Calculated properties

## BiGaO3(12-32) surface (space group No. 160)
r²SCAN results
surface energy per unit area: 1.03 J/m^2

## Co4Fe3Ge(112) surface (space group No. 123)
BEEF-vdW, on RPBE's structures results
O adsorption energy (BEEF-vdW): -0.64 eV

## HgMg3Se4 (space group No. 215)
r2SCAN+rVV10 results
modulus of rigidity: 16 GPa
Young modulus: 43 GPa

## HgMgSe2(010) surface (space group No. 31)
DD-RSH-CAM, as a correction to r2SCAN results
depth of the DD-RSH-CAM conduction band minimum below the vacuum level: 4.75 eV
E_vac − E_VBM (DD-RSH-CAM, lowest-energy surface): 6.52 eV

## Bi4STe5 (space group No. 8)
a fit to the RPA's screening (on r2SCAN's bands) results
screening parameter μ: 1.15 Å⁻¹

## Al3CuP2Se2(001) surface (space group No. 115)
r²SCAN results
E_vac − E_VBM: 6.08 eV

## B36CaSc17 (space group No. 166)
r²SCAN results
enthalpy of formation: -0.85 eV per atom

## Ba2SiSe2S2 (space group P21/m), temperature: 300
PET-OMAD, anharmonic (SCPH), static frequency at 300 K, on a structure that the potential relaxed and DFT didn't results
static frequency of the lowest-lying zone-centre optic mode at 300 K by SCPH with a machine-learning interatomic potential: 46 cm-1

## Co2GeTi (space group No. 225), transition: Curie
r2SCAN linear response, Monte Carlo results
linear-response Curie temperature TC: 681 K
expt.: Curie temperature 380 K (L2_1)

## Ca2Ni3Rh (space group No. 166)
r2SCAN+rVV10 results
total magnetic moment per atom: 0.06 μB/atom

## CuF6Sr2 (space group No. 64)
r2SCAN+U results
enthalpy of formation: -3.47 eV per atom

## C4Ta5(001) surface (space group No. 87), slab: large
r²SCAN results
Ead of F using r²SCAN: -1.808 eV

## C2Ti2Zr(0001) surface (space group No. 166)
r²SCAN results
work function Φ: 4.49 eV

## Li24RuNb7O32 (space group R3m)
r²SCAN results
bulk modulus B0: 104 GPa

## CaSe4Tm2 (space group No. 10)
HSE results
theoretical density: 5.95 g/cm^3
decomposition energy (negative if stable): 8 meV per atom
expt.: CaSe4Tm2 (rhombohedral CaHo2Se4 type): density 5.93 g/cm³ (X-ray density)

## AsCdInS (space group No. 29)
r2SCAN+rVV10 results
total magnetic moment per atom: 0.00 μB/atom

## ScZrN2 (space group P4/mmm), (110) surface
r²SCAN results
r²SCAN adsorption energy of CO: -0.65 eV

## Bi5S2Se5 (space group No. 12)
r²SCAN results
average surface energy γ_avg of the Wulff particle: 0.22 J/m^2
area fraction of the dominant facet family in the Wulff shape: 34 %
ECS flatness: 1.43
elongation of the crystal's equilibrium form: 1.02
sphericity (Wulff construction): 0.87
E_form (5 nm NP): -0.302 eV per atom

## B3Hf2 (space group No. 63), Ag_i
r²SCAN results
net spin moment change of the simulation cell after inserting one silver atom: 0.00 μB

## La4OZn2 (space group No. 139)
r²SCAN results
modulus of rigidity: 22 GPa
Young modulus: 60 GPa

## orthorhombic perovskite calcium hafnate(010) surface
DD-RSH-CAM, as a correction to r2SCAN+rVV10 results
remark: from the mean of two faces 1.5 eV apart; about 1.2 eV more on a face of like energy
E_vac − E_VBM (DD-RSH-CAM): 7.13 eV
depth of the DD-RSH-CAM conduction band minimum below the vacuum level: -0.49 eV

## Li3PaS4 (space group No. 13), N_S
the study of a defect (r2SCAN, against HSE06's band edges, with one trapped carrier's self-interaction removed) results
E_f(defect) at EF = (EV + EC)/2 for the most favorable chemical potentials: 2.38 eV

## Heusler AuCuZn2(221) surface (space group No. 225)
r²SCAN results
surface energy per unit area: 1.16 J/m^2

## AgCuI2 (space group I-42d), (110) surface
RPBE results
remark: relaxed again to a volume 10% larger than its try's
E_ads(O) from RPBE: 3.03 eV
ΔE_CO* (RPBE): -0.59 eV
RPBE-calculated ΔE_ads(O) − ΔE_ads(CO): 3.62 eV

## Ag4Ba4Ge2Te9 (space group No. 55)
r²SCAN results
remark: another defect is cheaper
formation energy E_f of the most favorable swap defect between two different elements: 1.89 eV

## BaMn2NdO5 (space group No. 123)
r²SCAN results
theoretical density: 6.52 g/cm^3
decomposition energy (negative if stable): -42 meV per atom
electronic density of states at the Fermi level N(EF): 0.08 per eV per atom

## NiO2Pt(01-12) surface (space group No. 166)
PET-MAD results
E_ads(H2O, molecular) (MLIP energies and geometries): -0.47 eV

## O8P3Rb (space group No. 147)
r²SCAN results
theoretical density: 3.27 g/cm^3
decomposition energy (negative if stable): 1 meV per atom
atomisation energy per atom: 5.04 eV per atom

## Hg5S4Se (space group No. 160)
r2SCAN+rVV10 results
computed band gap Eg: 0.00 eV

## GeO4Si (space group No. 152)
DD-r2SCANH with spin-orbit coupling results
computed band gap Eg: 8.97 eV

## F48HfTi7Zn8 (space group No. 148)
r2SCAN0 results
total magnetic moment per atom: 0.00 μB/atom

## Cd2Se3Zn (space group No. 36)
r²SCAN results
hydrogenic donor ionization energy ED: 16.2 meV
orbit radius of a donor electron in the hydrogenic model: 45.2 Å
static dielectric constant for point-charge screening: 9.8